Computed values

With HSE06@PBE, we obtain for AlBNP (P-6m2) (at 1 GPa) a calculated direct band gap of 1.238 eV.